Q: What does TASK give for an O-vacancy defect with 2 added H near the interface of amorphous SiO₂ on amorphous InGaZnO₄, model 2 (1.2 Å deep in a-InGaZnO₄, measured from interface 1) (remark: one site in one model; one charge is only metastable; the passivant doesn't stay bonded at the defect; the defect moves or rebonds away from this site; includes a wider rearrangement of the stack; an unsure charge correction; the same calculation in HSE06 missed its lab check)?
A: The +4/+3 CTL referenced to the VBM of amorphous InGaZnO₄ is 4.63 eV.